Computed values

Within r2SCAN with semicore states, an O atom (bonded to 4 In at 2.14 to 2.27 Å) in amorphous InGaZnO$_{4}$ generated with a cooling rate of 3 K/ps (defect-free, melt-quenched sample 1) (remark: such values missed their lab check; a learned potential made the glass; the sign means little, as η is near 1) is found to have a ¹⁷O NMR quadrupolar coupling parameter C_Q of -2.51 MHz.